Calculated properties

Compound; System; Theory; Remark; Minimum adsorbate–substrate bond length d(O–Mo) [Å]; max. O-Mo bond length (adsorbate-substrate) [Å]; Height relative to the topmost heavy atom of the surface before adsorption [Å]
clean Mo(110); O atom (bonded to 3 Mo of the surface) of reacted N2O (split into N2 (on Mo) and O (on Mo)), at a coverage of 0.89/nm²; r²SCAN+rVV10; other products may be lower; 2.01; 2.06; 1.2